Relaxed structures from a DFT study of SiH2CH3 adsorbed on Si-terminated C54-TiSi2(111) precovered with 8.8 Si per nm²

They can include metastable forms and reference structures, such as a clean host or a free molecule. Learned potentials proposed many of the starting structures, and made any amorphous part.

A slab (CH5Si61Ti24), relaxed in rev-vdW-DF2 with the first 30 atoms held:
91
Lattice="11.8869 0 0 -3.2621 11.4608 0 0 0 25" pbc="T T F"
Si 0.07 2.651 6
Si 6.014 2.651 6
Si 2.945 6.471 6
Si 8.889 6.471 6
Si -0.123 10.292 6
Si 5.82 10.292 6
Si 3.042 1.896 6.934
Si 8.986 1.896 6.934
Si -0.026 5.716 6.934
Si 5.917 5.716 6.934
Si 2.849 9.536 6.934
Si 8.792 9.536 6.934
Ti 5.072 0.384 7.256
Ti 11.016 0.384 7.256
Ti 2.004 4.204 7.256
Ti 7.947 4.204 7.256
Ti -1.065 8.024 7.256
Ti 4.879 8.024 7.256
Ti -0.968 3.448 8.19
Ti 4.975 3.448 8.19
Ti 1.907 7.269 8.19
Ti 7.85 7.269 8.19
Ti -1.162 11.089 8.19
Ti 4.782 11.089 8.19
Si 1.062 1.936 8.512
Si 7.005 1.936 8.512
Si 3.937 5.757 8.512
Si 9.88 5.757 8.512
Si 0.868 9.577 8.512
Si 6.812 9.577 8.512
Si 4.015 1.185 9.428
Si 9.958 1.187 9.428
Si 0.947 5.003 9.425
Si 6.892 5.002 9.427
Si -2.119 8.824 9.427
Si 3.825 8.821 9.432
Si 2.915 3.441 9.699
Si 8.858 3.442 9.703
Si -0.157 7.261 9.699
Si 5.793 7.259 9.704
Si 2.715 11.084 9.693
Si 8.665 11.078 9.7
Si -0.039 2.657 10.678
Si 5.905 2.656 10.683
Si 2.836 6.467 10.681
Si 8.779 6.472 10.687
Si -0.236 10.294 10.683
Si 5.716 10.294 10.712
Ti 2.023 1.159 10.99
Ti 7.971 1.159 11.003
Ti -1.045 4.979 10.986
Ti 4.901 4.983 10.989
Ti 1.821 8.787 10.979
Ti 7.774 8.792 10.986
Ti 4.92 0.396 11.926
Ti 10.891 0.399 11.924
Ti 1.861 4.198 11.924
Ti 7.809 4.206 11.935
Ti -1.198 8.029 11.935
Ti 4.732 8.023 11.951
Si 3.673 10.391 12.126
Si 3.921 2.75 12.174
Si 9.873 2.754 12.174
Si 0.855 6.548 12.162
Si 6.801 6.564 12.185
Si -2.214 10.383 12.181
Si 0.96 1.902 13.197
Si 6.888 1.893 13.19
Si 3.835 5.702 13.197
Si 9.782 5.702 13.199
Si 0.786 9.563 13.195
Si 6.849 9.611 13.222
Si 2.627 8.021 13.507
Si 2.862 0.427 13.572
Si 8.837 0.465 13.553
Si -0.192 4.248 13.561
Si 5.747 4.243 13.563
Si 8.629 8.033 13.566
Si 4.679 9.579 14.184
Si 4.796 1.972 14.347
Si 1.742 5.771 14.347
Si -1.316 9.597 14.346
Si 10.755 1.972 14.351
Si 7.691 5.774 14.359
Si 4.365 9.589 16.513
H 1.894 9.88 16.472
H 2.721 11.458 16.549
C 2.736 10.424 16.925
H 4.386 8.161 16.958
H 5.527 10.312 17.116
H 2.588 10.449 18.015

A slab (CH5Si61Ti24), relaxed in rev-vdW-DF2 with the first 30 atoms held:
91
Lattice="11.8869 0 0 -3.2621 11.4608 0 0 0 25" pbc="T T F"
Si 0.07 2.651 6
Si 6.014 2.651 6
Si 2.945 6.471 6
Si 8.889 6.471 6
Si -0.123 10.292 6
Si 5.82 10.292 6
Si 3.042 1.896 6.934
Si 8.986 1.896 6.934
Si -0.026 5.716 6.934
Si 5.917 5.716 6.934
Si 2.849 9.536 6.934
Si 8.792 9.536 6.934
Ti 5.072 0.384 7.256
Ti 11.016 0.384 7.256
Ti 2.004 4.204 7.256
Ti 7.947 4.204 7.256
Ti -1.065 8.024 7.256
Ti 4.879 8.024 7.256
Ti -0.968 3.448 8.19
Ti 4.975 3.448 8.19
Ti 1.907 7.269 8.19
Ti 7.85 7.269 8.19
Ti -1.162 11.089 8.19
Ti 4.782 11.089 8.19
Si 1.062 1.936 8.512
Si 7.005 1.936 8.512
Si 3.937 5.757 8.512
Si 9.88 5.757 8.512
Si 0.868 9.577 8.512
Si 6.812 9.577 8.512
Si 4.016 1.183 9.425
Si 9.96 1.181 9.427
Si 0.95 5.004 9.426
Si 6.893 5.001 9.433
Si -2.123 8.828 9.427
Si 3.821 8.826 9.427
Si 2.912 3.441 9.699
Si 8.861 3.439 9.704
Si -0.154 7.258 9.7
Si 5.783 7.264 9.691
Si 2.721 11.082 9.699
Si 8.664 11.083 9.704
Si 5.905 2.648 10.681
Si -0.04 2.651 10.687
Si 2.833 6.474 10.682
Si 8.787 6.474 10.711
Si -0.233 10.298 10.678
Si 5.711 10.296 10.683
Ti 2.023 1.159 10.986
Ti 7.969 1.162 10.988
Ti -1.043 4.971 10.983
Ti 4.889 4.968 10.982
Ti 1.829 8.8 10.989
Ti 7.778 8.799 11.004
Ti 4.93 0.378 11.924
Ti 10.877 0.386 11.936
Ti 1.87 4.21 11.935
Ti -1.19 8.04 11.923
Ti 4.725 8.037 11.926
Ti 7.802 4.205 11.951
Si 6.74 6.57 12.117
Si 3.924 2.729 12.162
Si 9.867 2.744 12.186
Si 0.854 6.563 12.179
Si -2.208 10.395 12.173
Si 3.728 10.39 12.177
Si 0.965 1.885 13.199
Si 6.904 1.885 13.196
Si 3.852 5.743 13.198
Si 9.907 5.784 13.21
Si 0.766 9.543 13.196
Si 6.696 9.534 13.19
Si 5.699 4.209 13.514
Si 2.876 0.428 13.561
Si 8.812 0.42 13.564
Si -0.191 4.216 13.565
Si 2.668 8.068 13.572
Si 8.644 8.107 13.556
Si 7.741 5.778 14.187
Si 4.81 1.951 14.343
Si 1.749 5.779 14.344
Si -1.326 9.614 14.35
Si 4.606 9.606 14.35
Si 10.761 1.953 14.357
Si 7.642 5.628 16.53
H 6.896 3.253 16.633
H 8.675 3.366 16.655
C 7.748 3.822 17.034
H 6.357 6.258 16.958
H 8.784 6.427 17.072
H 7.739 3.732 18.13

A slab (CH5Si61Ti24), relaxed in rev-vdW-DF2 with the first 30 atoms held:
91
Lattice="11.8869 0 0 -3.2621 11.4608 0 0 0 25" pbc="T T F"
Si 0.07 2.651 6
Si 6.014 2.651 6
Si 2.945 6.471 6
Si 8.889 6.471 6
Si -0.123 10.292 6
Si 5.82 10.292 6
Si 3.042 1.896 6.934
Si 8.986 1.896 6.934
Si -0.026 5.716 6.934
Si 5.917 5.716 6.934
Si 2.849 9.536 6.934
Si 8.792 9.536 6.934
Ti 5.072 0.384 7.256
Ti 11.016 0.384 7.256
Ti 2.004 4.204 7.256
Ti 7.947 4.204 7.256
Ti -1.065 8.024 7.256
Ti 4.879 8.024 7.256
Ti -0.968 3.448 8.19
Ti 4.975 3.448 8.19
Ti 1.907 7.269 8.19
Ti 7.85 7.269 8.19
Ti -1.162 11.089 8.19
Ti 4.782 11.089 8.19
Si 1.062 1.936 8.512
Si 7.005 1.936 8.512
Si 3.937 5.757 8.512
Si 9.88 5.757 8.512
Si 0.868 9.577 8.512
Si 6.812 9.577 8.512
Si 4.015 1.188 9.427
Si 9.958 1.185 9.428
Si 0.948 5.001 9.427
Si 6.891 5.003 9.425
Si -2.119 8.821 9.432
Si 3.825 8.824 9.426
Si 2.914 3.442 9.704
Si 8.858 3.442 9.7
Si -0.151 7.259 9.703
Si 5.787 7.261 9.7
Si 2.721 11.078 9.7
Si 8.658 11.085 9.692
Si -0.039 2.656 10.683
Si 5.904 2.658 10.679
Si 2.835 6.472 10.687
Si 8.778 6.468 10.681
Si -0.226 10.295 10.709
Si 5.708 10.294 10.683
Ti 2.028 1.159 11.002
Ti 7.966 1.159 10.989
Ti -1.043 4.984 10.989
Ti 4.898 4.98 10.987
Ti 1.832 8.791 10.984
Ti 7.766 8.789 10.985
Ti 4.948 0.399 11.923
Ti 10.862 0.396 11.926
Ti 1.865 4.206 11.936
Ti 7.805 4.2 11.924
Ti -1.212 8.022 11.949
Ti 4.745 8.029 11.936
Si -2.269 10.393 12.12
Si 9.864 2.75 12.177
Si 3.929 2.754 12.175
Si 6.799 6.549 12.163
Si 0.856 6.564 12.185
Si 3.729 10.383 12.18
Si 0.946 1.892 13.19
Si 6.905 1.903 13.196
Si 3.838 5.705 13.2
Si 9.777 5.704 13.198
Si 0.889 9.604 13.208
Si 6.725 9.562 13.199
Si 2.893 0.461 13.546
Si 8.575 8.028 13.522
Si 8.805 0.427 13.572
Si -0.2 4.241 13.565
Si 5.75 4.249 13.561
Si 2.682 8.038 13.563
Si -1.283 9.574 14.184
Si 10.743 1.965 14.35
Si 7.685 5.773 14.345
Si 4.622 9.6 14.346
Si 4.813 1.973 14.35
Si 1.746 5.776 14.358
Si -1.339 9.633 16.532
H 0.51 11.281 16.808
H 1.127 9.608 16.869
H -2.478 10.524 16.91
H -1.629 8.244 17.005
C 0.304 10.267 17.184
H 0.289 10.304 18.284

A slab (CH5Si61Ti24), relaxed in rev-vdW-DF2 with the first 30 atoms held:
91
Lattice="11.8869 0 0 -3.2621 11.4608 0 0 0 25" pbc="T T F"
Si 0.07 2.651 6
Si 6.014 2.651 6
Si 2.945 6.471 6
Si 8.889 6.471 6
Si -0.123 10.292 6
Si 5.82 10.292 6
Si 3.042 1.896 6.934
Si 8.986 1.896 6.934
Si -0.026 5.716 6.934
Si 5.917 5.716 6.934
Si 2.849 9.536 6.934
Si 8.792 9.536 6.934
Ti 5.072 0.384 7.256
Ti 11.016 0.384 7.256
Ti 2.004 4.204 7.256
Ti 7.947 4.204 7.256
Ti -1.065 8.024 7.256
Ti 4.879 8.024 7.256
Ti -0.968 3.448 8.19
Ti 4.975 3.448 8.19
Ti 1.907 7.269 8.19
Ti 7.85 7.269 8.19
Ti -1.162 11.089 8.19
Ti 4.782 11.089 8.19
Si 1.062 1.936 8.512
Si 7.005 1.936 8.512
Si 3.937 5.757 8.512
Si 9.88 5.757 8.512
Si 0.868 9.577 8.512
Si 6.812 9.577 8.512
Si 4.019 1.184 9.426
Si 9.961 1.181 9.433
Si 0.946 5.008 9.427
Si 6.89 5.006 9.428
Si -2.12 8.822 9.427
Si 3.822 8.823 9.425
Si 2.915 3.438 9.7
Si 8.851 3.444 9.691
Si -0.154 7.262 9.704
Si 5.79 7.262 9.699
Si 2.718 11.081 9.699
Si 8.668 11.079 9.704
Si -0.031 2.654 10.71
Si 5.901 2.654 10.682
Si 2.836 6.478 10.678
Si 8.78 6.476 10.683
Si -0.234 10.292 10.687
Si 5.711 10.288 10.682
Ti 7.958 1.148 10.982
Ti 2.026 1.151 10.984
Ti -1.04 4.979 11.004
Ti 4.898 4.98 10.989
Ti 1.829 8.8 10.986
Ti 7.776 8.803 10.989
Ti 4.939 0.39 11.935
Ti 1.878 4.219 11.923
Ti 7.794 4.216 11.926
Ti -1.204 8.026 11.936
Ti 4.736 8.019 11.924
Ti 10.87 0.384 11.951
Si 9.809 2.75 12.117
Si 3.922 2.743 12.18
Si 0.861 6.574 12.173
Si 6.796 6.57 12.177
Si -2.213 10.385 12.187
Si 3.73 10.369 12.163
Si 6.919 1.922 13.198
Si 1.087 1.963 13.21
Si 3.835 5.722 13.196
Si 9.764 5.714 13.191
Si 0.771 9.525 13.2
Si 6.71 9.525 13.196
Si 8.768 0.389 13.515
Si 2.878 0.397 13.565
Si 5.737 4.248 13.572
Si -0.174 4.286 13.556
Si 2.682 8.069 13.561
Si 8.619 8.061 13.563
Si 10.808 1.956 14.187
Si 4.817 1.959 14.345
Si 7.674 5.786 14.35
Si 4.616 9.592 14.344
Si 1.743 5.793 14.35
Si -1.319 9.593 14.358
Si 10.724 1.802 16.53
H 6.722 10.886 16.637
H 8.501 11.004 16.638
H 9.439 2.428 16.968
C 7.577 11.457 17.029
H -0.02 2.603 17.067
H 7.582 11.364 18.125
